Li2Sr (space group Fd-3m, no. 227), Na_Sr, 1/16 substitution | DFT-PBEsol | substitution energy 0.04 eV
LaNbO4 (space group I4_1/a, no. 88), Sn_Nb, 1/4 substitution | AM05 (remark: doubtful: it includes the strain energy of another functional's geometry) | substitution energy 6.47 eV
PbSnSe2 (space group P1, no. 1), Bi_Pb (site 1 of 3), 1/6 substitution | PW91 (remark: doubtful: it includes the strain energy of another functional's geometry) | substitution energy 0.82 eV
SnSi2O6 (space group C2, no. 5), Sb_Sn, 1/4 substitution | PBE+D3 (remark: doubtful: it includes the strain energy of another functional's geometry) | substitution energy 1.95 eV
In6As5Sb (space group Pm, no. 6), Ge_As (site 4 of 5), 1/10 substitution | DFT-PBE (remark: doubtful: it includes the strain energy of another functional's geometry) | substitution energy 1.15 eV
Ti3Pd5 (space group P4/mmm, no. 123), Mg_Ti (next to 10 Pd and 4 Ti), 1/12 substitution | DFT-PBE (remark: doubtful: it includes the strain energy of another functional's geometry) | substitution energy 0.61 eV
TaMoS4 (space group P-6m2, no. 187), vanadium at the Mo position, 1/4 substitution | DFT-PBEsol (remark: doubtful: it includes the strain energy of another functional's geometry) | substitution energy 0.15 eV
Sc2InGaO6 (space group Cm), N substituting for O (next to 1 Ga), 1 in 18 | DFT-PBEsol (remark: doubtful: it includes the strain energy of another functional's geometry) | substitution energy 5.10 eV
In3Al2AsSb4 (space group Cm, no. 8), Si_In (site 2 of 3), 1/9 substitution | PBEsol+D3 (remark: doubtful: it includes the strain energy of another functional's geometry) | substitution energy 0.89 eV
Cu2ZnSnS4 (space group I-4), Nb substituting for Sn, 1 in 4 | PET-OMat-S+D3(BJ) (machine-learned potential) | substitution energy -0.49 eV
Mg2ZrO4 (space group Imma), Ti substituting for Zr, 1 in 4 | DFT (r2SCAN) (remark: doubtful: it includes the strain energy of another functional's geometry) | substitution energy 0.76 eV
HfCoSi (space group F-43m), Zr substituting for Hf, 1 in 8 | DFT-PBEsol | substitution energy -0.03 eV
Zr2NbC2N (space group P-3m1, no. 164), W_Nb, 1/4 substitution | DFT (LDA) | substitution energy 1.18 eV
HfZrSnSe6 (space group P3m1), Br substituting for Se (site 1 of 6), 1 in 24 | optB86b-vdW (remark: doubtful: it includes the strain energy of another functional's geometry) | substitution energy -0.66 eV
alpha-Si3N4 (space group P31c, no. 159), O_N (site 4 of 4), 1/16 substitution | SevenNet-0 (machine-learned potential) | substitution energy -1.52 eV
Hf3TiAl2C2 (space group P3m1, no. 156), W_Ti, 1/4 substitution | PET-MAD-S 1.6 (machine-learned potential) | substitution energy 1.01 eV